DFT results

orthorhombic InCo₆Fe₅ [Immm], (001) in-plane biaxial strain of -1.6%; hybrid DFT (HSE06); net spin moment: 2.1 μB/atom
Mn2NbB4 [Immm]; PET-OMat-S (machine-learned potential); lowest ω_opt(Γ) (< 0 if imaginary): 208.7 cm⁻¹
Cs2CoF5 [P4/mmm]; DFT (PBEsol); near-Fermi-level density of states (DOS, window half-width ≈ 0.4 eV): 0.507 states/eV per atom; modulus of rigidity (Hill average): 11.64 GPa; Hill-averaged Young's modulus: 30.15 GPa; maximum local spin moment: 2.992 μB; ν_H: 0.295
trigonal ordered Cd₀.₅Zn₀.₅SiO₃ [P3m1]; hybrid DFT (HSE06); threshold energy for strong absorption (10 per micrometer): 4.212 eV; reflectivity at 589 nm: 10.91 %; 589 nm refractive index: 1.984; extinction coefficient at 589 nm: 0.058; 193 nm refractive index: 2.044; extinction coefficient at 193 nm: 0.375
monoclinic SnZnAg₂S₃Te [Cm], under +4.5% shear between [100] and [010]; DFT (r2SCAN); E(ε) − E(0): 1.316 meV per atom; shear stress: 0.376 GPa
tetragonal CoMn₄Ta₅ [P4/mmm]; DFT (PBEsol) (remark: without LO-TO splitting); maximum zone-center phonon frequency (no LO-TO splitting): 289 cm⁻¹
GaB3N2P2, sheet, +2% uniaxial strain in its plane, at right angles to a shortest lattice vector; vdW-DF3-opt2 (remark: doubtful); E_vac − E_CBM: 3.7 eV
YCoGa5 [P4/mmm]; HISS; average volume per atom: 17 A^3/atom